DFT-PBEsol run on IrZr (Pnma, #62) finished: phonon-limited resistivity at 300 K along the best direction = 35.42 μΩ cm, ratio of the highest to the lowest resistivity by direction = 1.14, phonon-limited resistivity at 77 K by Ziman's formula = 6.86 μΩ cm, rise of the phonon-limited resistivity with temperature at 300 K = 0.352 % per K, Drude lifetime of the electrons at 300 K = 10.6 fs, plasma energy in PBEsol = 3.52 eV